Computed values

With r²SCAN, we obtain for Sc3Au2 (space group P4/mbm) a computed E_gap with SO coupling of 0.00 eV.